crystal	space group	system	functional	remark	result
the gas-phase dissociative ionization e⁻ + AlMe(NMe2)2 → AlMe(NMe2) + NMe2⁺ (rearranged) + 2 e⁻	-	-	r2SCAN-D4//ωB97X-D3(BJ)	not checked against measurements	thermochemical onset at 0 K 9.58 eV
atomic H on mixed-terminated (Al/Ni) NiAl(110) pre-dosed with 11.0 H per nm²	-	surface cell area 1.64 nm²	rev-vdW-DF2	-	shortest adsorbate-to-substrate H–Ni bond distance 1.75 Å; shortest adsorbate-to-substrate H–Al bond distance 1.84 Å
4H-SiC	-	complex formed by C on the Si site and F at the C position (C$_{Si}$–F$_{C}$), on h-site Si and k-site C, then h-site C and h-site Si after taking an electron, spin moment 1 μB for charge -2 and 0 μB for charge -3, metastable state at charge -3	HISS + one-dimensional multiphonon theory with HSE06 coupling	one charge is never the lowest (negative U); depends on where the coupling is taken; such values missed their lab check badly, and real capture can be far faster	σ$_{n}$(T = 300 K) for direct multiphonon capture of an electron at a defect of charge -2 7.8e-21 cm²
GaP	-	Si at the P position (Si$_{P}$), charge 0, spin 1/2, about Cs symmetry, nucleus: Ga with 3 P at 2.34 to 2.36 Å and 1 Si at 2.45 Å, 2.45 Å from the atom with the most spin	PBEsol on HSE06 geometries	probably depends on the cell's size; sensitive to the k-mesh; the isotropic part lacks core polarization	A$_{iso}$(⁶⁹Ga) 41.8 MHz; ⁶⁹Ga anisotropic hyperfine parameter b (A∥ = a + 2b) 21.5 MHz
ZnO	-	complex formed by Na at the Zn position and a vacancy on the O sublattice (Na$_{Zn}$–V$_{O}$), charge 0, spin 1/2, about Cs symmetry, nucleus: Zn with 3 O at 1.93 Å, 3.36 Å from the atom with the most spin	PBEsol on HSE06 geometries	this charge is never the stable one; the isotropic part lacks core polarization	isotropic hyperfine coupling constant of ⁶⁷Zn 60.5 MHz; b(⁶⁷Zn) (hyperfine convention A∥ = a + 2b) 4.89 MHz
aqueous In-P scission with HF as the etching species (In(OH)$_{2}$(H$_{2}$O)-PH$_{2}$ cluster for InP)	-	no further explicit waters, etchant at 1 mol/L, a path on which the metal first binds the new group	PBE0-D3(BJ)/SMD//B3LYP-D4	this method missed its lab check; the change with temperature is unreliable; the metal has fewer neighbors than in many solids, so may react far more easily than its film; the metal may hold too few waters; ωB97M-V's barriers on metals are below measured ones	log10 of the reaction rate per bond in 1/s from the Eyring equation at 80 °C with 1 M etchant -1.0
elementary step MoO$_{2}$I$_{2}$* → MoOI$_{2}$* + O* on H-covered Mo(321) with 10.8 preadsorbed H atoms per nm²	-	surface cell area 1.11 nm²	optB88-vdW//rev-vdW-DF2	the same calculation in rev-vdW-DF2 missed its lab check on clean surfaces' barriers; the layer rearranges into a higher form than its reference, and a lower one may exist; it may split as it lands	reaction barrier measured from the adsorbed reactant 0.62 eV
amorphous In-Zn-O with In:Zn = 1:5	-	Zn atom (bonded to 4 O at 1.92 to 2.04 Å), pristine structure from quench run 5	LAK on r2SCAN geometries	such values missed their lab check; a learned potential made the glass	zinc-67 quadrupolar coupling C_Q 23.6 MHz
an O vacancy near the interface of SiO2 on GaN(1-100)	-	2.3 Å into the amorphous SiO2 from interface 1, at a site bonded to 2 Si	HISS	one site in one model; a metastable level in HSE06; the same calculation in HSE06 missed its lab check	ε(+2/+1) − E$_{VBM}$, GaN 2.23 eV; ε(+1/0) − E$_{VBM}$, GaN 1.30 eV
monoclinic ZrO2	P21/c	Ca on Zr's site next to Ge on Zr's site, charge -2, atom: Ca with 7 O at 2.22 to 2.48 Å, part of the defect	r²SCAN	-	ground-state q$_{Bader}$(Ca) 1.58 e
hydroxylated m-HfO$_{2}$(-111) (2.3 terminal OH and 2.3 μ-OH per nm²)	-	band of the O-H stretch of hydrogen-bonded OH bonded to two Hf (one mode per cell) at the reacting site before the step O-H* + AlMe3 → O-AlMe2* + CH4, cell area 1.3 nm²	rev-vdW-DF2	such values missed their lab check in r2SCAN+rVV10	harm. freq. 2949 cm-1
Hf$_{0.5}$Zr$_{0.5}$O$_{2}$ (polar orthorhombic Pca2₁) doped with Tb on 18.8% of the cation sublattice and charge-balanced by vacancies on 4.69% of O sites	-	fully relaxed Hf$_{13}$Zr$_{13}$Tb$_{6}$O$_{61}$ supercell, one special quasi-random structure	r2SCAN+rVV10	the polar phase is strongly distorted; a more distorted form of the stress-free polar phase is lower	effective CN of O 3.3; average bond length of O 2.151 Å
the aqueous conversion of [VO2(C2H4O2)2(H2O)2]⁺ (distorted octahedral, singlet, ligand bound by 2 carboxyl O, protonated at carboxyl O ×2) to [VO2(C2H4O2)2(H2O)]⁺ (trigonal bipyramidal, singlet, ligand bound by 2 carboxyl O, protonated at carboxyl O ×2)	-	balanced by liquid water; ligand, in any protonation state: acetate	LC-ωPBE-D3(BJ)/SMD//B3LYP-D4 with no outer waters	not checked against measurements	standard Gibbs energy change at 25 °C 2.6 kJ/mol
bare (10-10)-oriented AlN surface	-	ordered monolayer of the carboxylic acid C7H5F9O2 (R-COOH → RCOO* + H*, R = 1H,1H,2H,2H-perfluorohexyl, H* on a surface anion), coverage 2.59 molecules nm⁻², 2 per surface cell	BEEF-vdW on rev-vdW-DF2 geometries	this kind of calculation missed its lab check; such changes were mostly too negative	work function shift ΔΦ on coating (vacuum-level step, excluding band bending) -0.04 eV
orthorhombic Hf0.5Zr0.5O2(100) on amorphous SiO2	-	O atom (bonded to 2 Zr at 2.12 to 2.29 Å and 2 Hf at 2.16 to 2.18 Å; 2.5 Å from the defect's centre; 5.2 Å into the orthorhombic Hf0.5Zr0.5O2 from the interface) at an O vacancy (charge 0; 4.5 Å into the orthorhombic Hf0.5Zr0.5O2 from the interface) in a stack	PBEsol ΔSCF on HSE06 geometries	atoms' shifts narrowly missed their lab check; one small model of the interface; the alloy is an ordered stand-in	ΔBE (O 1s, same atom, with defect minus without) 0.01 eV; initial-state contribution to the O 1s core-level shift relative to the same atom without the defect 0.10 eV; final-state term of ΔE$_{B}$(O 1s) relative to the same atom in the defect-free model -0.09 eV
GaN	-	Sr at the Ga position (Sr$_{Ga}$), charge +1, spin 1, about Cs symmetry, nucleus: Ga with 4 N at 1.93 to 1.95 Å, 4.64 Å from the atom with the most spin, mean of 2 alike	HSE06	rough, as it's sensitive to the k-mesh; the isotropic part lacks core polarization	⁶⁹Ga principal hyperfine coupling constant (smallest in magnitude) -0.55 MHz; gallium-69 hyperfine parameter along the principal axis of second-strongest coupling -5.06 MHz; largest-magnitude principal value of the ⁶⁹Ga hyperfine tensor -5.21 MHz
Ga vacancy near the interface of SiO$_{2}$ on the polar faces of Al$_{0.25}$Ga$_{0.75}$N	-	0.8 Å into the Al0.25Ga0.75N from interface 1, the metal face, (0001), of Al0.25Ga0.75N against SiO2, at a site bonded to 3 N + 1 O	HISS	one site in one model; includes a wider rearrangement of the stack; not converged with the cell's size; the same calculation in HSE06 missed its lab check	disproportionation energy U_eff for 2 D^q → D^(q+1) + D^(q−1), q = 0 -0.18 eV; disproportionation energy U_eff for 2 D^q → D^(q+1) + D^(q−1), q = -1 -0.22 eV; disproportionation energy U_eff for 2 D^q → D^(q+1) + D^(q−1), q = -2 0.86 eV
gaseous ZrCl2(NMe2)	-	name: dichloro(dimethylamido)zirconium	G0W0@ωB97X-D3(BJ)//ωB97X-D3(BJ)	not checked against measurements	ionization energy of occupied level 1, counted from the highest, degenerate levels grouped 7.0 eV; ionization energy of occupied level 2, counted from the highest, degenerate levels grouped 9.4 eV; ionization energy of occupied level 3, counted from the highest, degenerate levels grouped 11.4 eV; ionization energy of occupied level 4, counted from the highest, degenerate levels grouped 11.6 eV; ionization energy of occupied level 5, counted from the highest, degenerate levels grouped 11.9 eV; ionization energy of occupied level 6, counted from the highest, degenerate levels grouped 12.3 eV
a-SiO$_{2}$ at a surface coverage of 4.1 OH/nm²	-	reaction O-H* + O-BH2* → (O)2BH* + H2 (later ligand exchange; following O-H* + BH3 → O-BH2* + H2; the grafted B is bonded to one O and one OH of the surface), 1.45 nm² supercell	transition-state theory on RPBE//r2SCAN+rVV10	r2SCAN+rVV10 missed its lab check on barriers; one patch of a glass that a learned potential made	common logarithm of the barrier-crossing rate coefficient in s⁻¹ at 100 °C 3.1; common logarithm of the barrier-crossing rate coefficient in s⁻¹ at 200 °C 5.2; common logarithm of the barrier-crossing rate coefficient in s⁻¹ at 300 °C 6.5; common logarithm of the barrier-crossing rate coefficient in s⁻¹ at 400 °C 7.5
gaseous GaCl3(PMe3)	-	name: trichloro(trimethylphosphine)gallium	binary-encounter-Bethe (BEB) theory on G0W0 levels//ωB97X-D3(BJ)	not checked against measurements	total electron ionization cross section at 12 eV 0.804 Å²; total electron ionization cross section at 15 eV 3.88 Å²; total electron ionization cross section at 20 eV 9.95 Å²; total electron ionization cross section at 30 eV 18.2 Å²; total electron ionization cross section at 50 eV 24.6 Å²; total electron ionization cross section at 70 eV 25.6 Å²
amorphous In-Ga-Zn oxide (In:Ga:Zn = 1:3:2)	-	O atom (of a hydroxyl; neighbours Ga at 1.92 Å (which has 5 O), In at 2.18 Å (5 O); H at 0.980 Å; 0.98 Å from the defect) at interstitial H (charge +1; as a hydroxyl; nearest metals Ga at 2.5 Å, In at 2.6 Å, Zn at 2.7 Å, Ga at 2.9 Å and Ga at 3.3 Å)	r2SCAN with a full core hole	such values missed their lab check; a learned potential made the glass	O K-edge XAS onset shift vs. the same atom in the defect-free structure 2.01 eV; O K-edge XAS centroid shift vs. the same atom in the defect-free structure 0.57 eV
single Au adatom on the Nb(110) surface	-	-	transition-state theory on RPBE with r2SCAN+rVV10's prefactor	the same calculation in r2SCAN+rVV10 missed its lab check on barriers	single-path hopping rate in the most favorable direction at 25 °C 9.6e+06 s⁻¹; single-path hopping rate in the most favorable direction at 100 °C 9.3e+07 s⁻¹; single-path hopping rate in the most favorable direction at 250 °C 1.2e+09 s⁻¹; single-path hopping rate in the most favorable direction at 400 °C 5.2e+09 s⁻¹
Si	-	complex formed by C at a substitutional site and S at a substitutional site (C$_{Si}$–S$_{Si}$), ground-state structure at each charge state q	HSE06	-	P$_{min}$ (q = 0), lowest principal value of the elastic dipole tensor P$_{ij}$ (P > 0 for expansion) -19.0 eV; intermediate principal elastic dipole component, charge 0 (sign convention: positive = expansive) -19.0 eV; maximum eigenvalue of the elastic dipole tensor P$_{ij}$ for q = 0 (positive = expansive) 3.5 eV
wurtzite AlN(0001) film sandwiched between two Ag(001) electrodes under short-circuit boundary conditions	-	thickness = 8 cation planes, misfit strain applied to the fcc Ag electrodes, abrupt interfaces and a single domain assumed	LDA on r2SCAN+rVV10 geometries	the same calculation in HSE06 missed its lab check; the electrode is strained by up to 7.0%; an electrode reconstructed	Φ$_{n}$ (P pointing away from the interface) 3.53 eV; electron SBH at the interface on the head side of the polarization vector 2.14 eV; E$_{F}$ − E$_{V}$ at the interface that the polarisation points away from 0.75 eV; Schottky barrier for holes Φ$_{Bp}$ (P toward the contact) 2.14 eV